Relaxed structures from a DFT study of Al on Si's site at the Si core of the basal 90° Shockley partial in SiC (P63mc)

They can include metastable forms and reference structures, such as a clean host or a free molecule. Learned potentials proposed many of the starting structures, and made any amorphous part.

The defect in the dipole's cell (AlC448Si447, net moment 1 μB), relaxed in r2SCAN:
896
Lattice="19.5304 -20.1947 -1.4829 17.7455 20.1947 1.5496 0 0 12.3107" pbc="T T T"
C 7.011 -2.978 -0.085
Si 5.332 -2.253 -0.104
C 19.1 -17.97 -0.031
Si 20.898 -17.346 -0.033
C 20.981 -15.452 -0.01
C 15.686 -15.425 -0.009
Si 17.46 -14.802 -0.005
Si 22.774 -14.828 -0.004
C 17.498 -12.908 0.015
C 22.813 -12.922 0.022
Si 15.735 -12.275 0.017
Si 21.04 -12.287 0.021
Si 26.388 -12.316 0.045
C 10.428 -10.412 0.025
C 15.735 -10.396 0.034
C 21.051 -10.391 0.039
Si 13.962 -9.778 0.034
Si 19.271 -9.76 0.04
Si 24.619 -9.749 0.047
C 8.647 -7.949 0.005
Si 10.42 -7.355 0.038
C 31.814 -5.326 0.027
Si 6.934 -4.851 -0.033
Si 28.188 -4.584 0.039
C 33.735 -2.814 -0.003
C 28.189 -2.617 0.013
Si 31.963 -2.158 -0.014
C 26.398 -10.398 0.05
C 13.941 -7.899 0.052
C 19.251 -7.863 0.059
C 24.616 -7.831 0.061
C 29.973 -7.829 0.05
Si 15.696 -7.258 0.06
Si 21.023 -7.231 0.063
Si 26.4 -7.18 0.062
C 10.412 -5.506 0.062
C 15.645 -5.374 0.084
C 20.97 -5.338 0.083
C 26.388 -5.259 0.074
Si 12.139 -4.818 0.084
Si 17.393 -4.728 0.087
Si 22.74 -4.693 0.088
C 12.084 -2.933 0.131
C 17.279 -2.835 0.11
C 22.626 -2.798 0.113
Si 15.482 -2.219 0.122
Si 20.797 -2.188 0.111
Si 26.273 -2.087 0.114
C 15.257 -0.334 0.149
C 20.584 -0.304 0.129
Si 18.774 0.323 0.123
Si 10.32 -2.407 0.156
C 25.986 -0.198 0.245
Si 13.428 0.279 0.196
Si 24.092 0.39 0.164
C 9.897 -0.573 0.452
C 8.309 -0.558 1.1
C 4.436 -2.875 1.448
Si 7.89 -2.39 1.441
C 2.929 -0.318 1.413
C 29.684 -0.248 1.436
Si 4.758 0.293 1.365
C 4.936 2.184 1.43
Si 6.776 2.767 1.438
Si 18.243 -17.333 1.512
C 23.655 -15.471 1.531
C 18.327 -15.441 1.53
Si 14.832 -14.775 1.534
Si 20.108 -14.812 1.533
Si 7.766 -7.348 1.538
C 7.779 -5.493 1.521
C 31.014 -2.781 1.539
Si 2.712 -2.213 1.451
Si 34.668 -2.187 1.53
Si 29.233 -2.064 1.53
C 34.876 -0.293 1.496
Si 36.68 0.332 1.504
Si 31.427 0.371 1.472
C 31.582 2.269 1.514
Si 33.354 2.88 1.521
Si 28.166 3.042 1.543
C 6.819 4.676 1.493
Si 29.945 5.457 1.548
C 12.206 9.776 1.55
Si 10.429 10.436 1.543
C 15.799 12.308 1.53
C 21.099 12.284 1.533
Si 17.583 12.932 1.527
Si 22.87 12.889 1.534
Si 12.243 12.969 1.528
C 17.644 14.824 1.506
C 22.908 14.765 1.511
Si 14.099 15.482 1.505
Si 19.434 15.452 1.501
C 19.553 17.349 1.47
Si 17.809 17.995 1.472
C 14.856 -12.892 1.553
C 20.15 -12.913 1.555
C 25.487 -12.946 1.576
Si 13.091 -12.269 1.555
Si 18.381 -12.283 1.557
Si 23.711 -12.296 1.566
C 13.087 -10.403 1.57
C 18.388 -10.394 1.575
C 23.725 -10.39 1.582
Si 11.312 -9.804 1.567
Si 16.613 -9.764 1.577
Si 21.942 -9.755 1.582
Si 27.291 -9.749 1.592
C 11.302 -7.943 1.577
C 16.588 -7.874 1.596
C 21.929 -7.85 1.599
C 27.296 -7.821 1.598
Si 13.054 -7.297 1.593
Si 18.352 -7.243 1.601
Si 23.708 -7.209 1.603
Si 29.081 -7.175 1.59
C 13.019 -5.423 1.619
C 18.296 -5.355 1.622
C 23.67 -5.308 1.62
C 29.097 -5.244 1.58
Si 9.542 -4.916 1.602
Si 14.752 -4.752 1.627
Si 20.055 -4.714 1.625
Si 30.932 -4.672 1.566
Si 25.452 -4.644 1.621
C 19.937 -2.821 1.646
C 25.368 -2.737 1.646
Si 18.127 -2.202 1.649
C 10.51 2.085 1.648
C 15.94 2.202 1.646
C 21.255 2.23 1.636
C 26.429 2.403 1.64
Si 12.304 2.769 1.646
Si 17.702 2.837 1.635
Si 22.992 2.88 1.638
C 12.237 4.671 1.603
C 17.615 4.726 1.607
C 22.923 4.762 1.605
C 28.172 4.888 1.558
Si 8.626 5.286 1.56
Si 14.02 5.331 1.601
Si 19.379 5.366 1.602
Si 24.665 5.435 1.594
C 8.635 7.218 1.554
C 13.991 7.238 1.577
C 19.339 7.258 1.58
C 24.643 7.304 1.576
C 29.953 7.325 1.564
Si 12.203 7.863 1.568
Si 17.558 7.88 1.576
Si 22.868 7.897 1.577
Si 28.178 7.925 1.566
C 17.55 9.771 1.556
C 22.855 9.768 1.561
Si 15.776 10.406 1.55
Si 21.088 10.398 1.555
Si 26.396 10.383 1.566
C 9.557 -3.086 1.666
C 14.652 -2.859 1.658
Si 12.868 -2.26 1.68
Si 23.503 -2.158 1.651
C 17.924 -0.317 1.662
C 23.263 -0.276 1.688
Si 16.108 0.309 1.678
Si 21.438 0.341 1.661
C 12.578 -0.377 1.762
Si 10.705 0.186 1.891
Si 26.664 0.569 1.888
Si 7.491 0.207 2.747
Si 28.86 0.551 2.848
C 5.619 -0.359 2.876
C 19.102 -17.97 3.048
Si 20.899 -17.346 3.045
Si 6.934 -4.851 3.045
C 7.011 -2.978 2.993
Si 5.332 -2.253 2.974
C 32.262 -0.269 3.012
Si 2.071 0.321 2.961
Si 34.045 0.347 3.04
C 7.684 2.105 2.967
C 2.238 2.213 2.984
Si 4.053 2.826 2.977
Si 5.928 5.332 3.034
C 14.976 14.838 3.047
C 20.288 14.808 3.045
Si 22.069 15.423 3.041
Si 16.778 15.465 3.042
C 16.895 17.362 3.017
C 20.982 -15.451 3.069
C 15.688 -15.424 3.069
Si 17.461 -14.802 3.073
Si 22.774 -14.827 3.074
C 17.498 -12.908 3.092
C 22.813 -12.922 3.1
Si 15.735 -12.275 3.095
Si 21.04 -12.287 3.098
Si 26.388 -12.316 3.122
C 10.428 -10.411 3.104
C 15.735 -10.396 3.112
C 21.051 -10.391 3.117
C 26.398 -10.398 3.128
Si 13.962 -9.777 3.112
Si 19.272 -9.76 3.118
Si 24.619 -9.749 3.125
C 8.647 -7.949 3.083
C 13.941 -7.899 3.13
C 19.251 -7.863 3.137
C 24.616 -7.831 3.139
C 29.974 -7.829 3.129
Si 10.42 -7.355 3.116
Si 15.696 -7.258 3.138
Si 21.023 -7.231 3.141
Si 26.4 -7.179 3.14
C 10.412 -5.506 3.139
C 31.816 -5.324 3.11
Si 28.183 -4.58 3.116
C 33.741 -2.817 3.077
C 28.175 -2.612 3.088
Si 31.975 -2.155 3.065
C 34.205 2.239 3.057
C 29.009 2.404 3.059
Si 9.544 2.692 3.138
Si 30.768 2.946 3.058
C 9.527 4.626 3.117
C 14.935 4.709 3.146
C 20.276 4.738 3.145
C 25.543 4.84 3.136
C 30.811 4.82 3.08
Si 11.32 5.296 3.132
Si 16.709 5.353 3.141
Si 22.03 5.384 3.14
Si 27.297 5.479 3.1
C 11.31 7.219 3.109
C 16.671 7.251 3.118
C 21.995 7.269 3.119
C 27.292 7.337 3.106
Si 9.53 7.864 3.094
Si 14.884 7.872 3.113
Si 20.219 7.885 3.116
Si 25.518 7.918 3.113
C 9.536 9.786 3.082
C 14.882 9.771 3.092
C 20.206 9.768 3.097
C 25.509 9.778 3.106
Si 13.105 10.414 3.086
Si 18.437 10.404 3.091
Si 23.736 10.389 3.098
C 13.127 12.325 3.07
C 18.457 12.299 3.07
C 23.738 12.262 3.079
Si 14.919 12.943 3.066
Si 20.233 12.919 3.068
C 15.645 -5.374 3.161
C 20.97 -5.338 3.16
C 26.385 -5.257 3.151
Si 12.139 -4.818 3.162
Si 17.393 -4.727 3.165
Si 22.741 -4.692 3.164
C 12.084 -2.933 3.209
C 17.278 -2.835 3.187
C 22.628 -2.796 3.185
Si 10.32 -2.407 3.233
Si 15.482 -2.219 3.199
Si 20.799 -2.187 3.184
Si 26.237 -2.078 3.198
C 15.256 -0.334 3.225
C 20.591 -0.303 3.197
Si 18.776 0.323 3.195
C 13.246 2.17 3.197
C 18.608 2.215 3.176
C 23.867 2.262 3.183
Si 15.02 2.818 3.18
Si 20.359 2.852 3.171
Si 25.568 2.98 3.173
Si 13.428 0.279 3.273
Si 24.062 0.372 3.256
C 25.854 -0.22 3.354
C 9.897 -0.573 3.529
C 8.309 -0.558 4.178
C 29.623 -0.19 4.424
Si 4.757 0.293 4.443
C 4.436 -2.875 4.525
Si 7.89 -2.39 4.519
Si 2.712 -2.213 4.529
C 2.929 -0.318 4.491
Si 31.415 0.384 4.525
C 4.936 2.184 4.508
Si 6.776 2.767 4.515
C 19.554 17.349 4.548
C 18.005 19.891 4.526
Si 18.242 -17.334 4.59
C 23.655 -15.471 4.609
C 18.326 -15.441 4.608
Si 14.83 -14.777 4.611
Si 20.108 -14.813 4.611
C 14.855 -12.893 4.63
C 20.15 -12.913 4.633
Si 13.09 -12.27 4.632
Si 18.381 -12.283 4.635
Si 23.711 -12.296 4.644
C 13.087 -10.404 4.647
Si 11.313 -9.804 4.645
Si 7.766 -7.348 4.615
C 7.779 -5.493 4.598
Si 30.925 -4.662 4.643
C 31 -2.761 4.614
Si 34.672 -2.187 4.61
Si 29.21 -2.049 4.589
C 34.886 -0.293 4.582
Si 36.685 0.333 4.586
C 31.586 2.275 4.589
Si 33.359 2.881 4.598
Si 28.166 3.027 4.612
C 6.819 4.676 4.571
C 28.175 4.875 4.626
Si 8.626 5.286 4.638
Si 29.946 5.454 4.623
C 8.635 7.218 4.632
C 29.952 7.323 4.64
Si 12.204 7.863 4.646
Si 28.178 7.926 4.644
C 12.206 9.776 4.628
C 17.55 9.771 4.634
C 22.855 9.769 4.639
Si 10.429 10.436 4.621
Si 15.776 10.406 4.628
Si 21.087 10.399 4.632
Si 26.396 10.384 4.643
C 15.8 12.308 4.608
C 21.099 12.285 4.611
Si 17.584 12.931 4.605
Si 22.87 12.889 4.612
Si 12.243 12.97 4.608
C 17.644 14.824 4.584
C 22.908 14.765 4.589
Si 14.101 15.482 4.584
Si 19.434 15.452 4.579
Si 17.81 17.995 4.55
C 25.487 -12.946 4.654
C 18.388 -10.394 4.653
C 23.724 -10.39 4.659
Si 16.613 -9.765 4.655
Si 21.941 -9.755 4.66
Si 27.291 -9.749 4.67
C 11.302 -7.942 4.655
C 16.588 -7.874 4.674
C 21.928 -7.851 4.677
C 27.296 -7.82 4.676
Si 13.054 -7.296 4.67
Si 18.352 -7.243 4.679
Si 23.707 -7.211 4.68
Si 29.08 -7.174 4.667
C 13.019 -5.423 4.697
C 18.296 -5.354 4.699
C 23.666 -5.311 4.697
C 29.094 -5.24 4.656
Si 9.542 -4.916 4.679
Si 14.753 -4.752 4.705
Si 20.055 -4.714 4.702
Si 25.447 -4.647 4.7
C 9.557 -3.086 4.744
C 14.653 -2.859 4.736
C 19.937 -2.82 4.721
C 25.353 -2.747 4.73
Si 18.128 -2.201 4.725
Si 23.49 -2.157 4.731
C 17.924 -0.316 4.736
Si 21.42 0.339 4.744
C 10.51 2.085 4.725
C 15.939 2.202 4.723
C 21.247 2.23 4.715
C 26.428 2.393 4.71
Si 12.304 2.769 4.723
Si 17.701 2.837 4.711
Si 22.984 2.879 4.714
C 12.237 4.671 4.68
C 17.615 4.726 4.684
C 22.919 4.763 4.683
Si 14.02 5.331 4.679
Si 19.378 5.366 4.679
Si 24.66 5.437 4.671
C 13.992 7.238 4.655
C 19.339 7.258 4.658
C 24.64 7.306 4.655
Si 17.558 7.88 4.654
Si 22.867 7.898 4.655
Si 12.868 -2.26 4.757
C 12.579 -0.377 4.839
C 23.219 -0.278 4.774
Si 16.108 0.309 4.753
Si 26.627 0.547 4.945
Si 10.705 0.186 4.969
Si 7.491 0.207 5.825
Si 28.829 0.553 5.909
C 5.619 -0.359 5.953
Si 2.071 0.321 6.04
C 7.684 2.105 6.045
C 19.098 -17.97 6.127
Si 20.897 -17.346 6.123
C 20.981 -15.452 6.146
C 15.685 -15.425 6.146
Si 6.934 -4.851 6.122
C 7.011 -2.978 6.071
Si 5.332 -2.253 6.052
Si 31.966 -2.151 6.142
C 32.236 -0.264 6.078
Si 34.034 0.348 6.113
C 2.238 2.213 6.062
C 34.203 2.239 6.135
C 29.004 2.4 6.131
Si 4.053 2.826 6.055
Si 30.764 2.944 6.133
Si 5.928 5.332 6.111
C 13.127 12.325 6.149
C 18.457 12.3 6.148
Si 14.92 12.943 6.144
Si 20.233 12.919 6.146
C 14.977 14.838 6.126
C 20.288 14.808 6.123
Si 22.069 15.423 6.119
Si 16.779 15.464 6.12
C 16.897 17.362 6.096
Si 17.459 -14.803 6.15
Si 22.774 -14.828 6.152
C 17.497 -12.908 6.17
C 22.813 -12.922 6.177
Si 15.734 -12.276 6.172
Si 21.04 -12.287 6.176
Si 26.388 -12.316 6.2
C 10.428 -10.413 6.18
C 15.735 -10.396 6.19
C 21.051 -10.391 6.194
C 26.398 -10.398 6.205
Si 13.962 -9.778 6.19
Si 19.271 -9.761 6.196
Si 24.618 -9.749 6.203
C 8.647 -7.949 6.16
C 13.941 -7.899 6.207
C 19.25 -7.864 6.214
C 24.615 -7.832 6.216
C 29.973 -7.828 6.206
Si 10.42 -7.355 6.193
Si 15.696 -7.258 6.215
Si 21.022 -7.231 6.218
Si 26.399 -7.18 6.217
C 10.412 -5.506 6.217
C 15.645 -5.374 6.239
C 20.968 -5.339 6.237
C 26.383 -5.259 6.229
C 31.812 -5.319 6.185
Si 12.139 -4.818 6.239
Si 17.393 -4.727 6.242
Si 22.737 -4.694 6.242
Si 28.179 -4.578 6.191
C 33.735 -2.813 6.153
C 28.166 -2.604 6.159
Si 9.544 2.692 6.216
Si 20.353 2.853 6.248
Si 25.564 2.976 6.242
C 9.527 4.626 6.195
C 14.936 4.709 6.224
C 20.274 4.739 6.223
C 25.542 4.837 6.21
C 30.81 4.818 6.157
Si 11.32 5.296 6.209
Si 16.709 5.353 6.219
Si 22.027 5.385 6.217
Si 27.298 5.47 6.173
C 11.31 7.219 6.187
C 16.671 7.251 6.196
C 21.994 7.27 6.197
C 27.292 7.331 6.181
Si 9.53 7.864 6.171
Si 14.884 7.872 6.191
Si 20.218 7.885 6.194
Si 25.518 7.917 6.19
C 9.536 9.786 6.16
C 14.882 9.771 6.17
C 20.206 9.768 6.175
C 25.51 9.777 6.183
Si 13.105 10.414 6.164
Si 18.437 10.404 6.169
Si 23.736 10.389 6.175
C 23.738 12.261 6.156
C 12.084 -2.933 6.287
C 17.28 -2.834 6.264
C 22.619 -2.8 6.265
Si 10.32 -2.407 6.311
Si 15.483 -2.218 6.276
Si 20.793 -2.187 6.263
Si 26.223 -2.079 6.272
C 15.258 -0.333 6.303
C 20.571 -0.303 6.277
Si 18.768 0.323 6.274
Si 24.037 0.37 6.327
C 13.246 2.17 6.275
C 18.603 2.215 6.254
C 23.862 2.262 6.257
Si 15.02 2.818 6.258
C 25.825 -0.224 6.423
Si 13.429 0.279 6.351
C 9.897 -0.573 6.607
C 8.309 -0.558 7.255
C 29.606 -0.192 7.475
Si 4.758 0.293 7.521
C 4.436 -2.875 7.603
Si 7.89 -2.39 7.596
Si 2.712 -2.213 7.607
C 2.93 -0.318 7.569
Si 31.397 0.385 7.597
C 4.937 2.184 7.585
Si 6.777 2.767 7.593
C 6.819 4.676 7.649
C 19.554 17.349 7.626
Si 17.81 17.995 7.629
C 18.006 19.891 7.607
Si 18.237 -17.334 7.668
C 23.655 -15.472 7.687
C 18.324 -15.442 7.686
Si 14.827 -14.779 7.689
Si 20.106 -14.813 7.689
C 14.854 -12.895 7.708
C 20.149 -12.914 7.711
C 25.487 -12.946 7.731
Si 13.089 -12.272 7.71
Si 18.381 -12.284 7.713
Si 23.711 -12.296 7.722
C 13.087 -10.405 7.725
C 18.387 -10.394 7.731
C 23.724 -10.39 7.737
Si 11.313 -9.805 7.722
Si 16.612 -9.765 7.732
Si 21.941 -9.756 7.737
Si 27.291 -9.749 7.748
C 11.302 -7.943 7.732
Si 7.766 -7.348 7.693
Si 13.054 -7.297 7.748
Si 29.079 -7.174 7.743
C 7.779 -5.493 7.676
C 29.091 -5.24 7.731
Si 30.922 -4.662 7.721
C 30.993 -2.76 7.691
Si 34.666 -2.186 7.687
Si 29.202 -2.05 7.661
C 34.872 -0.292 7.658
Si 36.678 0.333 7.663
C 31.58 2.274 7.665
Si 33.354 2.88 7.675
Si 28.162 3.022 7.688
C 28.174 4.871 7.701
Si 8.626 5.286 7.715
Si 24.66 5.438 7.745
Si 29.945 5.451 7.7
C 8.635 7.218 7.709
C 13.992 7.238 7.732
C 19.339 7.258 7.736
C 24.64 7.306 7.731
C 29.952 7.321 7.718
Si 12.203 7.863 7.724
Si 17.558 7.88 7.732
Si 22.867 7.898 7.732
Si 28.178 7.924 7.72
C 12.206 9.776 7.705
C 17.55 9.771 7.711
C 22.855 9.769 7.717
Si 10.429 10.436 7.698
Si 15.776 10.407 7.706
Si 21.087 10.398 7.71
Si 26.397 10.383 7.721
C 15.8 12.308 7.686
C 21.099 12.285 7.689
Si 17.584 12.932 7.683
Si 22.87 12.889 7.69
Si 12.242 12.973 7.684
C 17.644 14.824 7.663
C 22.908 14.765 7.666
Si 14.099 15.484 7.661
Si 19.434 15.452 7.657
C 16.588 -7.875 7.751
C 21.927 -7.852 7.754
C 27.295 -7.821 7.753
Si 18.352 -7.243 7.756
Si 23.705 -7.212 7.758
C 13.02 -5.423 7.774
C 18.296 -5.354 7.777
C 23.663 -5.312 7.775
Si 9.542 -4.916 7.757
Si 14.753 -4.751 7.783
Si 20.055 -4.713 7.781
Si 25.443 -4.651 7.776
C 9.557 -3.086 7.821
C 14.653 -2.859 7.814
C 19.937 -2.819 7.803
C 25.344 -2.753 7.804
Si 12.868 -2.26 7.835
Si 18.127 -2.201 7.805
Si 23.482 -2.158 7.807
C 17.923 -0.315 7.819
C 23.195 -0.281 7.845
Si 16.108 0.309 7.834
Si 21.406 0.339 7.819
C 10.51 2.085 7.803
C 15.939 2.202 7.802
C 21.244 2.231 7.791
C 26.423 2.393 7.779
Si 12.304 2.769 7.801
Si 17.701 2.837 7.79
Si 22.979 2.881 7.786
C 12.237 4.671 7.758
C 17.614 4.726 7.763
C 22.918 4.764 7.759
Si 14.02 5.331 7.756
Si 19.378 5.366 7.758
C 12.579 -0.377 7.917
Si 10.706 0.186 8.046
Si 26.606 0.543 7.991
Si 7.492 0.207 8.902
C 5.619 -0.359 9.031
Si 28.802 0.539 8.979
C 7.011 -2.978 9.148
Si 5.332 -2.253 9.13
Si 2.07 0.321 9.117
C 7.684 2.105 9.122
C 2.238 2.213 9.139
Si 4.053 2.826 9.133
C 19.098 -17.971 9.203
Si 20.897 -17.346 9.2
C 20.981 -15.452 9.224
C 15.682 -15.427 9.225
Si 17.457 -14.804 9.228
Si 22.774 -14.828 9.229
C 17.496 -12.909 9.248
Si 15.734 -12.277 9.25
C 8.647 -7.949 9.238
Si 6.934 -4.851 9.2
C 33.73 -2.811 9.23
C 28.156 -2.616 9.231
Si 31.958 -2.153 9.221
C 32.214 -0.263 9.157
Si 34.022 0.349 9.192
C 34.195 2.238 9.214
C 28.997 2.388 9.207
Si 30.755 2.94 9.21
C 30.806 4.814 9.234
Si 5.928 5.332 9.189
Si 27.299 5.471 9.249
Si 9.53 7.864 9.249
C 9.536 9.786 9.237
C 14.882 9.771 9.248
Si 13.104 10.415 9.242
Si 18.437 10.404 9.247
C 13.127 12.326 9.225
C 18.457 12.299 9.225
C 23.738 12.261 9.234
Si 14.919 12.944 9.222
Si 20.233 12.919 9.223
C 14.975 14.84 9.203
C 20.289 14.808 9.2
Si 22.069 15.423 9.196
Si 16.777 15.465 9.197
C 16.893 17.363 9.173
C 22.813 -12.922 9.255
Si 21.04 -12.287 9.254
Si 26.388 -12.316 9.278
C 10.428 -10.413 9.258
C 15.735 -10.396 9.267
C 21.051 -10.391 9.272
C 26.398 -10.398 9.283
Si 13.962 -9.778 9.267
Si 19.271 -9.76 9.274
Si 24.618 -9.75 9.28
C 13.941 -7.899 9.285
C 19.25 -7.863 9.292
C 24.614 -7.833 9.294
C 29.973 -7.828 9.283
Si 10.42 -7.355 9.271
Si 15.696 -7.258 9.293
Si 21.022 -7.231 9.296
Si 26.398 -7.181 9.295
C 10.412 -5.506 9.294
C 15.645 -5.374 9.317
C 20.97 -5.338 9.316
C 26.38 -5.261 9.307
C 31.812 -5.321 9.261
Si 12.139 -4.818 9.317
Si 17.393 -4.727 9.321
Si 22.739 -4.693 9.321
Si 28.175 -4.583 9.266
C 17.279 -2.834 9.343
C 22.625 -2.797 9.349
Si 20.796 -2.186 9.345
Si 26.218 -2.089 9.34
C 18.606 2.215 9.334
C 23.859 2.264 9.329
Si 9.544 2.692 9.294
Si 15.02 2.818 9.336
Si 20.356 2.852 9.328
Si 25.56 2.984 9.306
C 9.527 4.626 9.273
C 14.936 4.709 9.302
C 20.275 4.738 9.302
C 25.541 4.84 9.284
Si 11.32 5.295 9.287
Si 16.709 5.353 9.297
Si 22.029 5.384 9.296
C 11.31 7.219 9.265
C 16.671 7.251 9.274
C 21.995 7.269 9.275
C 27.292 7.331 9.257
Si 14.884 7.872 9.268
Si 20.219 7.885 9.272
Si 25.518 7.916 9.267
C 20.207 9.768 9.252
C 25.51 9.776 9.261
Si 23.737 10.388 9.253
C 12.084 -2.933 9.364
Si 10.32 -2.407 9.389
Si 15.483 -2.219 9.355
C 15.257 -0.333 9.382
C 20.581 -0.302 9.364
Si 13.429 0.279 9.429
Si 18.772 0.323 9.357
Si 24.01 0.372 9.386
C 13.246 2.17 9.353
C 25.778 -0.235 9.453
C 9.897 -0.573 9.685
C 8.309 -0.558 10.333
C 29.563 -0.243 10.508
C 2.93 -0.318 10.646
Si 4.758 0.293 10.598
Si 18.238 -17.335 10.744
C 4.436 -2.875 10.68
Si 7.89 -2.391 10.674
Si 2.712 -2.213 10.684
Si 29.199 -2.068 10.731
C 34.873 -0.293 10.731
Si 36.678 0.332 10.739
Si 31.372 0.385 10.68
C 4.936 2.184 10.663
C 31.565 2.273 10.748
Si 6.776 2.767 10.671
C 6.819 4.676 10.726
C 17.644 14.824 10.74
C 22.908 14.765 10.744
Si 14.097 15.485 10.738
Si 19.434 15.452 10.734
C 19.553 17.35 10.703
Si 17.809 17.995 10.706
C 18.004 19.891 10.682
C 23.655 -15.472 10.764
C 18.324 -15.442 10.763
Si 14.828 -14.777 10.768
Si 20.107 -14.813 10.766
C 14.855 -12.893 10.786
C 20.149 -12.914 10.788
C 25.487 -12.946 10.809
Si 13.09 -12.271 10.787
Si 18.381 -12.284 10.79
Si 23.711 -12.296 10.799
C 13.087 -10.404 10.802
C 18.387 -10.394 10.808
C 23.724 -10.39 10.815
Si 11.312 -9.805 10.8
Si 16.612 -9.765 10.81
Si 21.942 -9.755 10.815
Si 27.291 -9.749 10.825
C 11.302 -7.943 10.81
C 16.588 -7.875 10.829
C 21.928 -7.85 10.832
C 27.295 -7.822 10.831
Si 7.766 -7.348 10.771
Si 13.054 -7.297 10.825
Si 18.352 -7.243 10.834
Si 23.707 -7.21 10.836
Si 29.08 -7.175 10.821
C 7.779 -5.493 10.754
C 29.092 -5.242 10.808
Si 9.542 -4.916 10.835
Si 30.925 -4.666 10.798
C 30.995 -2.768 10.77
Si 34.666 -2.187 10.763
C 26.419 2.4 10.846
Si 33.346 2.878 10.756
Si 28.167 3.015 10.773
C 12.237 4.671 10.836
C 17.615 4.726 10.841
C 22.922 4.763 10.838
C 28.172 4.87 10.775
Si 8.626 5.286 10.793
Si 14.02 5.331 10.834
Si 19.379 5.366 10.836
Si 24.664 5.435 10.826
Si 29.943 5.449 10.779
C 8.635 7.218 10.787
C 13.991 7.238 10.81
C 19.339 7.258 10.814
C 24.642 7.304 10.81
C 29.952 7.32 10.796
Si 12.203 7.863 10.801
Si 17.558 7.88 10.809
Si 22.868 7.897 10.81
Si 28.179 7.924 10.798
C 12.206 9.776 10.783
C 17.55 9.771 10.789
C 22.855 9.768 10.794
Si 10.429 10.436 10.775
Si 15.776 10.407 10.783
Si 21.088 10.398 10.788
Si 26.397 10.383 10.799
C 15.8 12.308 10.763
C 21.099 12.284 10.766
Si 17.584 12.932 10.76
Si 22.871 12.889 10.768
Si 12.242 12.972 10.761
C 13.019 -5.423 10.852
C 18.296 -5.355 10.855
C 23.668 -5.309 10.854
Si 14.753 -4.752 10.86
Si 20.055 -4.714 10.859
Si 25.45 -4.647 10.858
C 9.557 -3.086 10.899
C 14.652 -2.859 10.891
C 19.937 -2.82 10.881
C 25.363 -2.742 10.892
Si 12.868 -2.26 10.913
Si 18.127 -2.201 10.883
Si 23.495 -2.157 10.891
C 17.923 -0.316 10.898
C 23.236 -0.275 10.941
Si 16.108 0.309 10.912
Si 21.425 0.34 10.908
Si 26.544 0.562 10.94
C 10.51 2.085 10.881
C 15.939 2.202 10.88
C 21.252 2.231 10.872
Si 12.304 2.769 10.879
Si 17.702 2.837 10.869
Si 22.988 2.881 10.866
C 12.578 -0.377 10.995
Si 10.705 0.186 11.124
Si 7.491 0.207 11.98
C 5.619 -0.359 12.109
C 32.22 -0.267 12.227
Si 2.07 0.321 12.194
Al 28.908 0.522 12.156
C 7.684 2.105 12.2
C 2.238 2.213 12.216
Si 4.053 2.826 12.21
C 16.893 17.363 12.25
Si 34.025 0.347 12.264
C 34.197 2.237 12.289
C 28.976 2.444 12.309
Si 30.744 2.943 12.299
C 30.809 4.82 12.315
Si 5.928 5.332 12.267
Si 27.304 5.471 12.329
C 11.31 7.219 12.342
C 27.294 7.332 12.335
Si 9.53 7.864 12.326
Si 14.884 7.872 12.346
Si 20.219 7.884 12.349
Si 25.52 7.916 12.345
C 9.536 9.786 12.315
C 14.882 9.771 12.325
C 20.207 9.768 12.33
C 25.51 9.776 12.338
Si 13.105 10.414 12.319
Si 18.437 10.404 12.324
Si 23.737 10.388 12.331
C 13.127 12.325 12.302
C 18.457 12.299 12.303
C 23.738 12.261 12.312
Si 14.919 12.943 12.299
Si 20.233 12.919 12.301
C 14.975 14.84 12.279
C 20.288 14.808 12.278
Si 22.069 15.423 12.274
Si 16.777 15.465 12.274
C 13.246 2.17 12.43
C 18.608 2.215 12.411
C 23.876 2.267 12.411
Si 9.544 2.692 12.371
Si 15.02 2.818 12.414
Si 20.359 2.853 12.406
Si 25.577 2.977 12.404
C 9.527 4.626 12.35
C 14.936 4.709 12.379
C 20.276 4.738 12.379
C 25.549 4.835 12.365
Si 11.32 5.296 12.365
Si 16.709 5.353 12.375
Si 22.031 5.384 12.374
C 16.671 7.251 12.351
C 21.995 7.269 12.352
C 18.004 19.891 13.758
